DFT results

| Formula | Symmetry | Theory | Result |
|---|---|---|---|
| Mg$_2$InGa$_2$ | P4/mbm, #127 | r2SCAN meta-GGA | states at the Fermi level 0.34 per eV per atom |
| Ag4AuGa | Amm2 | r2SCAN meta-GGA | plasma frequency 6.59 eV; rms Fermi velocity 10.7 ×10⁵ m/s; resistivity times mean free path 12.7 ×10⁻¹⁶ Ω m²; lowest plasma frequency 5.76 eV; highest plasma frequency 7.22 eV; resistivity times mean free path along best axis 11.3 ×10⁻¹⁶ Ω m² |
| Nb5Mo4 | I4/mmm | r2SCAN meta-GGA | mean Bader charge (Nb) 0.38 e; mean Bader charge (Mo) -0.48 e |
| ordered Cs$_{0.5}$Li$_{0.5}$CuCl$_2$ | I222, #23 | HSE06 hybrid DFT | calculated least direct gap 4.66 eV; calculated band gap with spin-orbit coupling 3.95 eV |
| Ni$_8$ZnSi$_2$ | Immm, #71 | r2SCAN meta-GGA | absorption of a small sphere in water (400 to 700 nm) 22 μm²/μm³; absorption of a small sphere in water (700 to 1350 nm) 3.8 μm²/μm³ |
| Nb5GaSb2 | I4/mcm | r2SCAN meta-GGA | permittivity at 633 nm (ε1) -0.02; permittivity at 633 nm (ε2) 24 |
| NH$_4$AuWSe$_4$ | I-4, #82 | r²SCAN+rVV10 | energy above hull 45 meV/atom; cohesive energy 3.69 eV/atom; density 6.01 g/cm³; formation energy with spin-orbit coupling -0.313 eV/atom |
| Ti$_3$SnO$_8$ | Immm, #71 | r2SCAN meta-GGA | mean Bader basin volume (Ti) 6.9 Å³; mean Bader basin volume (Sn) 9.6 Å³; mean Bader basin volume (O) 12.5 Å³ |